PBEsol ΔSCF on r²SCAN+rVV10 geometries gives an O atom (in C5CrO5; bonded to C; 5.1 Å above the adsorbate-free surface's top heavy atom) of the adsorbed product of the step Cr(CO)6 → Cr(CO)5* + CO on β-Si3N4 (0001) with surface densities of 6.0 nm⁻² for NH2 and 6.0 nm⁻² for NH (coverage 0.67 per nm²) (remark: not checked against measurements; the product may have lower forms) an E_B(O 1s) − E_B(O 1s, O bonded to C in Cr(CO)6 gas) of -3.10 eV. r²SCAN ΔSCF on HSE06 geometries gives an O atom (bonded to 2 Si at 1.72 to 1.75 Å and 1 Al at 1.99 Å; 5.5 Å from the defect's centre; 0.1 Å into the amorphous Al2O3 from the interface) at interstitial H (charge +1; 1.5 Å into the amorphous Al2O3 from the interface) in a stack of Si(001) with an overlayer of Al2O3 (remark: atoms' shifts narrowly missed their lab check; one small model of the interface) an O 1s BE shift vs. the same atom without the defect of 0.32 eV. LAK ΔSCF on r²SCAN geometries predicts that an O atom (neighbours Ga at 1.83 Å (which has 4 O), Ga at 1.86 Å (4 O), Zn at 2.03 Å (4 O)) in amorphous Ga-Zn mixed oxide with a molar Ga-to-Zn ratio of 1:1 (defect-free, quenched sample 6) (remark: not checked against measurements; a learned potential made the glass) has an oxygen 1s core-level binding energy minus its mean value in the film without defects of -0.08 eV. HSE06 ΔSCF on r²SCAN geometries gives an O atom (neighbours Ga at 1.87 Å (which has 4 O), Zn at 2.00 Å (4 O), Zn at 2.05 Å (4 O), Zn at 2.13 Å (4 O)) in amorphous Ga-Zn mixed oxide with a molar Ga-to-Zn ratio of 1:2 (defect-free, quenched sample 7) (remark: not checked against measurements; a learned potential made the glass) an oxygen 1s core-level binding energy minus its mean value in the film without defects of -0.12 eV. PBEsol ΔSCF on r²SCAN+rVV10 geometries gives an O atom (bonded to H and C; donating an H bond to O) of intact adsorbed acetic acid on fluorinated (001) surface of monoclinic HfO2 with a bridging F coverage of 7.6 nm⁻² (coverage 0.95 per nm²) (remark: not checked against measurements; one of several forms of this termination; the surface is metastable, as it has a lower form) a change in oxygen 1s binding energy from that of oxygen bonded to hydrogen and carbon in AcOH vapor of -0.92 eV. HSE06 ΔSCF on r²SCAN+rVV10 geometries gives an O atom (in O2; bonded to O, and to C of the surface) of reacted O2 (turned into CH3O2 (with CH3 from the slab, on Si)) on amorphous SiO2 surface with OSiMe3 and OH densities of 2.1 and 2.1 nm⁻², respectively (coverage 0.69 per nm²) (remark: not checked against measurements; one small patch, and a learned potential made the glass; the surface is metastable, as it has a lower form; other products may be lower; less sure, as electrons probably drifted into a level that the hole pulls down) an O 1s chemical shift referenced to the oxygen atom bonded to 2 H in the free H2O molecule of -1.27 eV. HSE06 ΔSCF on r²SCAN+rVV10 geometries predicts that an O atom (bonded to H and C, and to Al of the surface; donating an H bond to F) of intact adsorbed MeOH on AlN(0001), with three F for every four top Al atoms (coverage 1.00 per nm²) (remark: not checked against measurements; the slab has an unscreened polarization field; a bond of the surface opens) has an O 1s XPS chemical shift referenced to gaseous methanol (O bonded to H and C) of 1.03 eV. HSE06 ΔSCF on r²SCAN geometries gives an O atom (neighbours Ga at 1.82 Å (which has 4 O), Ga at 1.88 Å (4 O), Zn at 1.99 Å (4 O)) in amorphous Ga-Zn mixed oxide with a molar Ga-to-Zn ratio of 5:1 (defect-free, quenched sample 3) (remark: not checked against measurements; a learned potential made the glass) an oxygen 1s core-level binding energy minus its mean value in the film without defects of 0.50 eV. LAK ΔSCF on r²SCAN geometries gives an O atom (bonded to 3 Hf at 2.02 to 2.12 Å; 2.2 Å from the defect's centre; 3.8 Å into the monoclinic HfO2(010) from the electrode's outer plane) at an O vacancy (1.9 Å into the monoclinic HfO2(010) from the electrode's outer plane) in a stack of monoclinic HfO2(010) sandwiched between W(110) electrodes with 5.6 additional O atoms/nm² (remark: atoms' shifts narrowly missed their lab check; one small model of the interface; the shift's zero is unsure by a few tenths of an eV) a ΔE_B(O 1s) with respect to the mean E_B 3 to 5.5 Å from the metal in monoclinic HfO2(010) without the defect of -0.40 eV. LAK ΔSCF on r²SCAN geometries gives an O atom (neighbours Ga at 1.82 Å (which has 4 O), Ga at 1.87 Å (4 O), In at 2.27 Å (6 O); 2.66 Å from the defect) at an O vacancy (charge +2; the missing O was bonded to 2 Ga and 1 Zn; nearest metals Ga at 2.5 Å, Zn at 2.7 Å, Ga at 2.7 Å, Ga at 2.9 Å and Ga at 3.1 Å) in In-Ga-Zn oxide (amorphous, 1:2:1 metal atomic ratio) (remark: not checked against measurements; a learned potential made the glass; without the cell's charged background, about 0.2 eV higher per unit of positive charge) an oxygen 1s core-level binding energy minus its mean value in the film without defects of 0.58 eV. r²SCAN ΔSCF on HSE06 geometries gives an O atom (bonded to 1 Ga at 1.82 Å, 1 Hf at 2.01 Å and 1 In at 2.19 Å; 2.2 Å from the defect's centre; 0.9 Å into the amorphous InGaZnO4 from the interface) at an O vacancy (charge 0; 0.9 Å into the amorphous InGaZnO4 from the interface) in a stack of amorphous HfO2 on an amorphous InGaZnO4 substrate (remark: atoms' shifts narrowly missed their lab check; one small model of the interface) an O 1s BE shift vs. the same atom without the defect of -0.35 eV. HSE06 ΔSCF on r²SCAN geometries predicts that an O atom (neighbours In at 2.08 Å (which has 5 O), Ga at 2.11 Å (5 O), In at 2.14 Å (5 O), Zn at 2.14 Å (4 O); 2.79 Å from the defect) at an O vacancy (charge +2; the missing O was bonded to 1 In, 1 Ga and 1 Zn; nearest metals Zn at 2.3 Å, In at 2.4 Å, Ga at 2.6 Å, In at 3.0 Å and In at 3.2 Å) in In-Ga-Zn oxide (amorphous, 2:3:1 metal atomic ratio) (remark: not checked against measurements; a learned potential made the glass; includes a lasting rearrangement of the glass; without the cell's charged background, about 0.2 eV higher per unit of positive charge) has an oxygen 1s core-level binding energy minus its mean value in the film without defects of 0.00 eV. PBEsol ΔSCF on r²SCAN geometries predicts that an O atom (bonded to 1 Si at 1.60 Å and 1 Ti at 1.82 Å with an angle of 155°; bonded to the added Ti; 3.8 Å into the amorphous SiO2 from the electrode's outer plane) at Ti on Si's site (2.6 Å into the amorphous SiO2 from the electrode's outer plane) in a stack of amorphous SiO2 sandwiched between Ru(0001) electrodes with 1.1 additional O atoms/nm² (remark: atoms' shifts narrowly missed their lab check; one small model of the interface; the shift's zero is unsure by a few tenths of an eV) has an O 1s BE shift (reference: mean peak position in defect-free amorphous SiO2, 3–5.5 Å from the metal) of -1.39 eV, an initial-state part of the O 1s XPS chemical shift, measured from the mean line position 3–5.5 Å away from the metal in amorphous SiO2 with the defect absent of -0.59 eV and a final-state relaxation contribution to the O 1s BE shift relative to the average for atoms 3 to 5.5 Å from the metal in pristine amorphous SiO2 of -0.80 eV. HSE06 ΔSCF predicts that an O atom (bonded to 1 H at 0.98 Å, 2 Hf at 2.19 to 2.48 Å and 1 Zr at 2.32 Å; bonded to the added H; 2.1 Å into the amorphous Hf0.5Zr0.5O2 from the SiO2/Hf0.5Zr0.5O2 interface nearest the channel's lower face) at interstitial H (charge +1; 1.4 Å into the amorphous Hf0.5Zr0.5O2 from the SiO2/Hf0.5Zr0.5O2 interface nearest the channel's lower face) in a stack of Hf0.5Zr0.5O2/SiO2 on Si(001) (remark: atoms' shifts narrowly missed their lab check; one small model of the interface; a final state kept from drawing electrons into an empty level; includes this model's interface dipole) has an O 1s core-level shift relative to the mean binding energy inside the defect-free amorphous SiO2 on the channel's upper face of 0.21 eV. HSE06 ΔSCF predicts that an O atom (bonded to 1 Si at 1.60 Å and 1 Ga at 1.84 Å with an angle of 130°; 5.0 Å from the defect's centre; 0.9 Å into the amorphous SiO2 from the interface) at an N vacancy (charge +1; 3.4 Å into the GaN from the interface) in a stack of (1-100) GaN capped with SiO2 (remark: atoms' shifts narrowly missed their lab check; one small model of the interface) has an O 1s BE shift vs. the same atom without the defect of 0.58 eV. HSE06 ΔSCF on r²SCAN geometries predicts that an O atom (of a hydroxyl; neighbours Zn at 2.00 Å (which has 4 O), Zn at 2.01 Å (4 O), Zn at 2.04 Å (4 O); H at 0.975 Å; 0.98 Å from the defect) at interstitial H (charge -1; as a hydroxyl; nearest metals Zn at 2.2 Å, Zn at 2.4 Å, Zn at 2.4 Å, Zn at 2.4 Å and Zn at 2.8 Å) in amorphous Ga-Zn mixed oxide with a molar Ga-to-Zn ratio of 1:5 (remark: a learned potential made the glass; it may ionize in a larger cell; metals trap two of the electrons, and in HSE06 such forms are almost never as stable as charge +1; includes a lasting rearrangement of the glass; without the cell's charged background, about 0.2 eV higher per unit of positive charge) has an oxygen 1s core-level binding energy minus its mean value in the film without defects of 1.78 eV. r²SCAN ΔSCF gives an O atom (neighbours Ga at 1.90 Å (which has 4 O), Zn at 1.94 Å (4 O), Ga at 2.06 Å (5 O), In at 2.41 Å (5 O)) in In-Ga-Zn oxide (amorphous, 1:1:2 metal atomic ratio) (defect-free, quenched sample 8) (remark: not checked against measurements; a learned potential made the glass) an oxygen 1s core-level binding energy minus its mean value in the film without defects of 0.24 eV. HSE06 ΔSCF gives an O atom (bonded to 3 Al at 1.76 to 1.83 Å; 3.4 Å from the defect's centre; 4.1 Å into the amorphous Al2O3 from the interface) at an O vacancy with 2 N in place of 2 O beside it (charge 0; 0.7 Å into the amorphous Al2O3 from the interface) in a stack of amorphous Al2O3 on amorphous InGaZn4O7 (remark: atoms' shifts narrowly missed their lab check; one small model of the interface; includes a wider rearrangement of the stack; atoms move off their sites) an O 1s BE shift vs. the same atom without the defect of 0.54 eV. r²SCAN ΔSCF gives an O atom (neighbours Ga at 1.79 Å (which has 4 O), Ga at 1.82 Å (5 O)) in amorphous Ga2O3 (defect-free, quenched sample 6) (remark: not checked against measurements; a learned potential made the glass) an oxygen 1s core-level binding energy minus its mean value in the film without defects of -0.81 eV. PBEsol ΔSCF on HSE06 geometries gives an O atom (bonded to 1 Si at 1.63 Å and 2 Zr at 2.20 to 2.26 Å; 4.5 Å from the defect's centre; 0.9 Å into the amorphous ZrO2 from the interface) at an O vacancy (charge 0; 3.1 Å into the amorphous SiO2 from the interface) in a stack of amorphous ZrO2 on an amorphous SiO2 substrate (remark: atoms' shifts narrowly missed their lab check; one small model of the interface) an O 1s BE shift vs. the same atom without the defect of -0.04 eV, an initial-state component of the O 1s CLS vs. the same atom in the defect-free cell of -0.01 eV and an O 1s ΔBE, final-state part (with defect minus without, same atom) of -0.03 eV. HSE06 ΔSCF on r²SCAN geometries gives an O atom (neighbours In at 2.10 Å (which has 5 O), In at 2.11 Å (3 O), In at 2.29 Å (6 O); 2.41 Å from the defect) at an O vacancy (charge 0; the missing O was bonded to 4 In; nearest metals In at 1.7 Å, In at 2.4 Å, In at 2.5 Å, In at 2.8 Å and Zn at 3.7 Å) in amorphous In-Zn mixed oxide with a molar In-to-Zn ratio of 2:1 (remark: not checked against measurements; a learned potential made the glass; includes a lasting rearrangement of the glass) an oxygen 1s core-level binding energy minus its mean value in the film without defects of -0.52 eV. PBEsol ΔSCF on r²SCAN geometries gives hydrogen in an interstitial position next to hafnium substituting for aluminum in rhombohedral LaAlO3 in R-3c, no. 167 (charge 0, atom: O with 1 Al at 1.85 Å, 1 Hf at 2.02 Å and 4 La at 2.55 to 3.00 Å, 2.0 Å from the defect) (remark: such values missed their lab check) an O 1s binding energy shift with respect to the pristine bulk of 0.26 eV. HSE06 ΔSCF on r²SCAN geometries gives Hf on La's site next to a vacancy of La in hexagonal La2O3 in P-3m1 (charge -2, on the O site with 4 La at 2.37 to 2.45 Å, atom: O with 3 La at 2.29 to 2.32 Å, 2.5 Å from the defect) (remark: such values missed their lab check) an O 1s BE shift referenced to the same crystallographic site in the pristine host of -0.62 eV and an O 1s XPS chemical shift vs. the mean of all oxygen sites in the defect-free crystal of -0.49 eV. r²SCAN ΔSCF predicts that an O atom (neighbours Ga at 1.87 Å (which has 5 O), Ga at 1.94 Å (5 O), In at 2.08 Å (5 O)) in amorphous In-Ga mixed oxide with a molar In-to-Ga ratio of 1:5 (defect-free, quenched sample 6) (remark: not checked against measurements; a learned potential made the glass) has an oxygen 1s core-level binding energy minus its mean value in the film without defects of -0.54 eV.